Simulation summary

We ran DFT-HSE06 on Be replacing Ga in wurtzite GaN (charge 0, spin 1/2, about C3v symmetry, nucleus: N with 4 Ga at 1.95 Å, 2.99 Å from the atom with the most spin, mean of 3 alike) and found that its isotropic hyperfine parameter A_iso of ¹⁴N is 4.08 MHz, its ¹⁴N anisotropic hyperfine constant b (A∥ = a + 2b) is 2.50 MHz, its quadrupolar coupling constant CQ for nitrogen-14 is 0.21 MHz, its electric field gradient asymmetry parameter is 0.32, its Voronoi spin population of the atom is 0.043 electrons and its atomic s spin population ρs (PAW sphere) is 0.002 electrons.
We ran DD-PBE0 on HSE06 geometries on Ge replacing Al neighboring S replacing N in wurtzite AlN (charge -1, spin 1/2, about Cs symmetry, nucleus: N with 4 Al at 1.86 to 1.91 Å, 3.16 Å from the atom with the most spin) and found that its isotropic hyperfine parameter A_iso of ¹⁴N is 18.9 MHz, its ¹⁴N anisotropic hyperfine constant b (A∥ = a + 2b) is 1.52 MHz, its quadrupolar coupling constant CQ for nitrogen-14 is -0.28 MHz and its Voronoi spin population of the atom is 0.042 electrons.